## TiWO5 (space group Pmc21)
PBEsol results
mean electron effective mass: 1.00 m_e

## HfSiC2 (space group P63mc, No. 186), +0.8% biaxial strain in the (0001) plane
PET-MAD-S 1.6 (machine-learned potential) results
energy relative to the unstrained cell: 1.687 meV/atom
mean in-plane stress, positive in tension: 2.547 GPa